First-principles data

compound & theory & remark & reaction energy at infinite separation of the adsorbed species [eV] \\
\hline
CH2CCN* → CH2CC* + N* on Al/Cu-terminated θ-CuAl2(101) & rev-vdW-DF2 & not checked against measurements; the surface itself rearranges & -0.82 \\